{"compound": "gaseous RuH2(PF3)3⁻", "system": "doublet, anion of: dihydridotris(trifluorophosphine)ruthenium", "method": "ωB97X-D3(BJ)", "charge on the Ru atom from Hirshfeld population analysis (HPA) [e]": -0.10, "partial charge per H atom (Hirshfeld) [e]": -0.14, "least positive Hirshfeld charge on one trifluorophosphine ligand [e]": -0.21, "most positive Hirshfeld charge on one trifluorophosphine ligand [e]": -0.19, "Hirshfeld N_α − N_β for the Ru atom": 0.65, "Hirshfeld ρ_s per H atom": 0.03}
{"compound": "gaseous Ru(dmpd)2", "system": "name: bis(2,4-dimethylpentadienyl)ruthenium", "method": "ωB97X-D3(BJ)", "charge on the Ru atom from Hirshfeld population analysis (HPA) [e]": 0.38, "Hirshfeld charge on each 2,4-dimethylpentadienyl ligand [e]": -0.19}
{"compound": "gaseous RuClBr2⁺", "system": "triplet, cation of: dibromochlororuthenium", "method": "ωB97X-D3(BJ)", "remark": "a ground state's spin is unsure", "charge on the Ru atom from Hirshfeld population analysis (HPA) [e]": 0.53, "charge on the Cl atom from Hirshfeld population analysis (HPA) [e]": 0.09, "partial charge per Br atom (Hirshfeld) [e]": 0.19, "Hirshfeld N_α − N_β for the Ru atom": 1.51, "Hirshfeld N_α − N_β for the Cl atom": 0.16, "Hirshfeld ρ_s per Br atom": 0.16}
{"compound": "gaseous Ru(allyl)(CO)2⁺", "system": "singlet, cation of: (allyl)dicarbonylruthenium", "method": "ωB97X-D3(BJ)", "charge on the Ru atom from Hirshfeld population analysis (HPA) [e]": 0.53, "net Hirshfeld charge on the allyl ligand [e]": 0.25, "least positive net Hirshfeld charge on one coordinated CO [e]": 0.10, "most positive Hirshfeld charge on a single CO ligand [e]": 0.12}
{"compound": "gaseous Ru(CO)4(OH2)⁻", "system": "doublet, in loosely held pieces, anion of: aquatetracarbonylruthenium", "method": "ωB97X-D3(BJ)", "charge on the Ru atom from Hirshfeld population analysis (HPA) [e]": 0.08, "Hirshfeld N_α − N_β for the Ru atom": 0.50}
{"compound": "gaseous RuS2⁺", "system": "doublet, rearranged, cation of: ruthenium disulfide", "method": "ωB97X-D3(BJ)", "charge on the Ru atom from Hirshfeld population analysis (HPA) [e]": 0.66, "partial charge per S atom (Hirshfeld) [e]": 0.17, "Hirshfeld N_α − N_β for the Ru atom": 1.91, "Hirshfeld ρ_s per S atom": -0.45}
{"compound": "gaseous Ru(CO)3(NH3)⁻", "system": "doublet, anion of: amminetricarbonylruthenium", "method": "ωB97X-D3(BJ)", "charge on the Ru atom from Hirshfeld population analysis (HPA) [e]": -0.01, "least positive net Hirshfeld charge on one coordinated CO [e]": -0.39, "most positive Hirshfeld charge on a single CO ligand [e]": -0.35, "Hirshfeld charge of the ammine ligand [e]": 0.15, "Hirshfeld N_α − N_β for the Ru atom": 0.46, "minimum Hirshfeld spin population on a single CO ligand": 0.12}
{"compound": "gaseous RuCpH⁺", "system": "doublet, cation of: (cyclopentadienyl)hydridoruthenium", "method": "ωB97X-D3(BJ)", "charge on the Ru atom from Hirshfeld population analysis (HPA) [e]": 0.65, "Hirshfeld (stockholder) charge of coordinated cyclopentadienyl [e]": 0.39, "Hirshfeld (stockholder) charge of the terminal H directly attached to the central Ru [e]": -0.05, "Hirshfeld N_α − N_β for the Ru atom": 0.82, "Hirshfeld spin on Cp": 0.11, "Hirshfeld spin population on the terminal H atom bonded to the central Ru": 0.07}
{"compound": "gaseous Ru(O2CH)3", "system": "name: tris(formato)ruthenium", "method": "ωB97X-D3(BJ)", "charge on the Ru atom from Hirshfeld population analysis (HPA) [e]": 0.64, "Hirshfeld charge on each formato ligand [e]": -0.21, "Hirshfeld N_α − N_β for the Ru atom": 0.92, "Hirshfeld spin population on each formato ligand": 0.03}
{"compound": "gaseous Ru(OMe)3⁺", "system": "triplet, cation of: trimethoxoruthenium", "method": "ωB97X-D3(BJ)", "charge on the Ru atom from Hirshfeld population analysis (HPA) [e]": 0.84, "lowest charge on any coordinated methoxy group from Hirshfeld population analysis [e]": 0.04, "highest sum of Hirshfeld atomic charges within one methoxide ligand [e]": 0.06, "Hirshfeld N_α − N_β for the Ru atom": 1.51, "minimum Hirshfeld spin population on a single methoxide ligand": 0.14, "highest net spin population on one methoxy moiety from Hirshfeld partitioning": 0.17}
{"compound": "gaseous RuH2Cl2⁺", "system": "quartet, rearranged, cation of: dichlorodihydridoruthenium", "method": "ωB97X-D3(BJ)", "charge on the Ru atom from Hirshfeld population analysis (HPA) [e]": 0.64, "minimum Hirshfeld charge on a single H atom [e]": 0.00, "highest q_Hirshfeld among the H atoms [e]": 0.20, "minimum Hirshfeld charge on a single Cl atom [e]": 0.01, "highest q_Hirshfeld among the Cl atoms [e]": 0.14, "Hirshfeld N_α − N_β for the Ru atom": 2.54}
{"compound": "gaseous Ru(EtCp)Me(CO)", "system": "name: carbonyl(ethylcyclopentadienyl)(methyl)ruthenium", "method": "ωB97X-D3(BJ)", "charge on the Ru atom from Hirshfeld population analysis (HPA) [e]": 0.33, "net Hirshfeld charge on the ethylcyclopentadienyl (EtCp) ligand [e]": -0.02, "Hirshfeld charge of the methyl ligand [e]": -0.20, "Hirshfeld charge of the carbonyl ligand [e]": -0.10}
{"compound": "gaseous RuCl3⁺", "system": "triplet, cation of: ruthenium trichloride", "method": "ωB97X-D3(BJ)", "charge on the Ru atom from Hirshfeld population analysis (HPA) [e]": 0.63, "partial charge per Cl atom (Hirshfeld) [e]": 0.12, "Hirshfeld N_α − N_β for the Ru atom": 1.51, "Hirshfeld ρ_s per Cl atom": 0.17}
{"compound": "gaseous RuHF⁻", "system": "quartet, anion of: fluorohydridoruthenium", "method": "ωB97X-D3(BJ)", "charge on the Ru atom from Hirshfeld population analysis (HPA) [e]": -0.25, "charge on the H atom from Hirshfeld population analysis (HPA) [e]": -0.27, "charge on the F atom from Hirshfeld population analysis (HPA) [e]": -0.48, "Hirshfeld N_α − N_β for the Ru atom": 2.87, "Hirshfeld N_α − N_β for the H atom": 0.03, "Hirshfeld N_α − N_β for the F atom": 0.10}
{"compound": "gaseous RuH4⁻", "system": "doublet, anion of: ruthenium tetrahydride", "method": "ωB97X-D3(BJ)", "charge on the Ru atom from Hirshfeld population analysis (HPA) [e]": -0.14, "minimum Hirshfeld charge on a single H atom [e]": -0.28, "highest q_Hirshfeld among the H atoms [e]": -0.17, "Hirshfeld N_α − N_β for the Ru atom": 0.90, "lowest Hirshfeld spin population (N_α − N_β) on one H atom": 0.01, "highest hydrogen atomic spin population (Hirshfeld)": 0.05}
{"compound": "gaseous RuCpH", "system": "name: (cyclopentadienyl)hydridoruthenium", "method": "ωB97X-D3(BJ)", "charge on the Ru atom from Hirshfeld population analysis (HPA) [e]": 0.34, "Hirshfeld (stockholder) charge of coordinated cyclopentadienyl [e]": -0.14, "Hirshfeld (stockholder) charge of the terminal H directly attached to the central Ru [e]": -0.20}
{"compound": "gaseous Ru(C4H6)", "system": "name: (butadiene)ruthenium", "method": "ωB97X-D3(BJ)", "charge on the Ru atom from Hirshfeld population analysis (HPA) [e]": 0.34, "Hirshfeld charge on the butadiene ligand [e]": -0.34}
{"compound": "gaseous RuEt⁻", "system": "triplet, anion of: ethylruthenium", "method": "ωB97X-D3(BJ)", "charge on the Ru atom from Hirshfeld population analysis (HPA) [e]": -0.56, "total Hirshfeld charge of the C₂H₅ ligand [e]": -0.44, "Hirshfeld N_α − N_β for the Ru atom": 1.98, "Hirshfeld spin pop. on Et": 0.03}
{"compound": "gaseous RuOF3⁻", "system": "singlet, anion of: trifluorooxoruthenium", "method": "ωB97X-D3(BJ)", "remark": "a ground state's spin is unsure", "charge on the Ru atom from Hirshfeld population analysis (HPA) [e]": 0.59, "charge on the O atom from Hirshfeld population analysis (HPA) [e]": -0.40, "partial charge per F atom (Hirshfeld) [e]": -0.40}
{"compound": "gaseous RuF2(NH2)⁺", "system": "triplet, cation of: amidodifluororuthenium", "method": "ωB97X-D3(BJ)", "charge on the Ru atom from Hirshfeld population analysis (HPA) [e]": 1.04, "partial charge per F atom (Hirshfeld) [e]": -0.15, "total Hirshfeld charge of the coordinated NH2 group [e]": 0.26, "Hirshfeld N_α − N_β for the Ru atom": 1.81, "Hirshfeld ρ_s per F atom": 0.15, "Hirshfeld spin population ρ_s(amido)": -0.12}
{"compound": "gaseous Ru(N2)⁻", "system": "doublet, anion of: (dinitrogen)ruthenium", "method": "ωB97X-D3(BJ)", "charge on the Ru atom from Hirshfeld population analysis (HPA) [e]": -0.61, "Hirshfeld charge on the dinitrogen ligand [e]": -0.39, "Hirshfeld N_α − N_β for the Ru atom": 1.08, "Hirshfeld spin population on the dinitrogen ligand": -0.08}
{"compound": "gaseous RuCpMe(CO)⁺", "system": "doublet, cation of: carbonyl(cyclopentadienyl)(methyl)ruthenium", "method": "ωB97X-D3(BJ)", "charge on the Ru atom from Hirshfeld population analysis (HPA) [e]": 0.53, "Hirshfeld (stockholder) charge of coordinated cyclopentadienyl [e]": 0.36, "Hirshfeld charge of the methyl ligand [e]": 0.01, "Hirshfeld charge of the carbonyl ligand [e]": 0.10, "Hirshfeld N_α − N_β for the Ru atom": 0.77, "Hirshfeld spin on Cp": 0.11}
{"compound": "gaseous Ru(C6H6)(cod)⁻", "system": "doublet, anion of: (benzene)(1,5-cyclooctadiene)ruthenium", "method": "ωB97X-D3(BJ)", "remark": "the ion is at best metastable", "charge on the Ru atom from Hirshfeld population analysis (HPA) [e]": 0.39, "Hirshfeld charge on the benzene ligand [e]": -0.61, "Hirshfeld charge on the 1,5-cyclooctadiene ligand [e]": -0.78, "Hirshfeld N_α − N_β for the Ru atom": 0.07, "Hirshfeld spin population on the benzene ligand": 0.84, "Hirshfeld spin population on the 1,5-cyclooctadiene ligand": 0.09}
{"compound": "gaseous Ru(CO)(PMe3)", "system": "name: carbonyl(trimethylphosphine)ruthenium", "method": "ωB97X-D3(BJ)", "remark": "a ground state's spin is unsure", "charge on the Ru atom from Hirshfeld population analysis (HPA) [e]": 0.04, "Hirshfeld charge of the carbonyl ligand [e]": -0.23, "Hirshfeld charge on the trimethylphosphine ligand [e]": 0.19}